Calculated properties

With r²SCAN, we obtain for filled skutterudite EuFe4P12 a band centre from the Fermi level (filled shells, P 3p) of -4.01 eV.
With r²SCAN, we obtain for Lu3SnC in Pm-3m a band centre from the Fermi level (filled shells, Sn 5p) of -2.93 eV, an electrons per atom (filled shells, C 2p) of 3.4 and a band centre from the Fermi level (filled shells, C 2p) of -3.07 eV.
With r²SCAN, we obtain for In2Ti3S6 in P-1, No. 2 a band centre from the Fermi level (filled shells, S 3p) of -3.83 eV.
With r²SCAN, we obtain for Cu2MnAlSe4 in I-42m a band centre from the Fermi level (filled shells, Se 4p) of -3.32 eV.
Calculations on BiCu2Te3 in Cc with r2SCAN+rVV10 yield a band centre from the Fermi level (filled shells, Te 5s) of -11.35 eV, an electrons per atom (filled shells, Te 5p) of 4.5 and a band centre from the Fermi level (filled shells, Te 5p) of -2.96 eV.
Calculations on Y4BiSb2As in P2/m with r2SCAN+rVV10 yield a band centre from the Fermi level (filled shells, As 4p) of -2.50 eV.
Calculations on La6Bi3As2Te in C2/m with r2SCAN+rVV10 yield a band centre from the Fermi level (filled shells, Te 5s) of -11.98 eV, an electrons per atom (filled shells, Te 5p) of 4.4 and a band centre from the Fermi level (filled shells, Te 5p) of -3.76 eV.
Calculations on Y8AsP3Te4 in R-3m with r2SCAN+rVV10 yield a band centre from the Fermi level (filled shells, P 3p) of -3.38 eV, an electrons per atom (filled shells, Te 5s) of 1.6, a band centre from the Fermi level (filled shells, Te 5s) of -12.35 eV, an electrons per atom (filled shells, Te 5p) of 4.6 and a band centre from the Fermi level (filled shells, Te 5p) of -3.95 eV.
Calculations on HfTiCSb in P-3m1, No. 164 with r²SCAN yield a band centre from the Fermi level (filled shells, Sb 5s) of -10.03 eV, an electrons per atom (filled shells, Sb 5p) of 3.5 and a band centre from the Fermi level (filled shells, Sb 5p) of -3.70 eV.
Calculations on Pb6As2PI3 in C2/m with r2SCAN+rVV10 yield a band centre from the Fermi level (filled shells, As 4p) of -2.79 eV, an electrons per atom (filled shells, P 3p) of 3.8, a band centre from the Fermi level (filled shells, P 3p) of -2.96 eV, an electrons per atom (filled shells, I 5p) of 5.2 and a band centre from the Fermi level (filled shells, I 5p) of -3.47 eV.
Calculations on UCrC2 in Pnma, No. 62 with r²SCAN yield a band centre from the Fermi level (filled shells, C 2p) of -3.35 eV.
With r²SCAN, we obtain for YMo6Se4S4 in P1, No. 1 a band centre from the Fermi level (filled shells, S 3p) of -3.89 eV.
With r2SCAN+rVV10, we obtain for MnTeSe4 in C2/m a band centre from the Fermi level (filled shells, Se 4p) of -2.99 eV.
Calculations on Y8GeTe4Se3 in R-3m, No. 166 with r2SCAN+rVV10 yield a band centre from the Fermi level (filled shells, Te 5s) of -12.62 eV, an electrons per atom (filled shells, Te 5p) of 4.6, a band centre from the Fermi level (filled shells, Te 5p) of -4.23 eV, an electrons per atom (filled shells, Se 4p) of 4.6 and a band centre from the Fermi level (filled shells, Se 4p) of -5.30 eV.
With r²SCAN, we obtain for Cu2NiSiSe4 in Fmm2, No. 42 a band centre from the Fermi level (filled shells, Se 4p) of -4.06 eV.
With r²SCAN, we obtain for NpCo2GeC in Cmcm a band centre from the Fermi level (filled shells, Ge 4s) of -9.41 eV, an electrons per atom (filled shells, Ge 4p) of 2.9, a band centre from the Fermi level (filled shells, Ge 4p) of -3.60 eV, an electrons per atom (filled shells, C 2p) of 3.0 and a band centre from the Fermi level (filled shells, C 2p) of -4.18 eV.
With r²SCAN, we obtain for La5Si3C in P6_3/mcm, No. 193 a band centre from the Fermi level (filled shells, C 2p) of -1.29 eV.
With r2SCAN+rVV10, we obtain for SnBiAs2 in R3m, No. 160 a band centre from the Fermi level (filled shells, Bi 6p) of -3.26 eV, an electrons per atom (filled shells, As 4s) of 1.7, a band centre from the Fermi level (filled shells, As 4s) of -10.46 eV, an electrons per atom (filled shells, As 4p) of 3.5 and a band centre from the Fermi level (filled shells, As 4p) of -2.79 eV.
Calculations on TlAgBiBr6 in P-31c with r2SCAN+rVV10 yield a band centre from the Fermi level (filled shells, Bi 6s) of -10.14 eV, an electrons per atom (filled shells, Bi 6p) of 2.0, an electrons per atom (filled shells, Br 4p) of 5.4 and a band centre from the Fermi level (filled shells, Br 4p) of -2.34 eV.
With r2SCAN+rVV10, we obtain for La6SnTe5 in C2/m a band centre from the Fermi level (filled shells, Sn 5p) of -1.60 eV, an electrons per atom (filled shells, Te 5s) of 1.6, a band centre from the Fermi level (filled shells, Te 5s) of -12.17 eV, an electrons per atom (filled shells, Te 5p) of 4.4 and a band centre from the Fermi level (filled shells, Te 5p) of -3.92 eV.
With r²SCAN, we obtain for Sc6BiAs2P3 in C2/m, No. 12 a band centre from the Fermi level (filled shells, As 4s) of -10.64 eV, an electrons per atom (filled shells, As 4p) of 4.1, a band centre from the Fermi level (filled shells, As 4p) of -2.56 eV, an electrons per atom (filled shells, P 3p) of 4.1 and a band centre from the Fermi level (filled shells, P 3p) of -2.87 eV.
With r2SCAN+rVV10, we obtain for SnNb4Se8 in C2/m, No. 12 a band centre from the Fermi level (filled shells, Se 4p) of -3.31 eV.
With r²SCAN, we obtain for LiUTiS4 in Imma a band centre from the Fermi level (filled shells, S 3p) of -3.55 eV.
With r²SCAN, we obtain for LaCuAs2 in I4/mmm, No. 139 a band centre from the Fermi level (filled shells, As 4s) of -10.70 eV, an electrons per atom (filled shells, As 4p) of 3.7 and a band centre from the Fermi level (filled shells, As 4p) of -2.84 eV.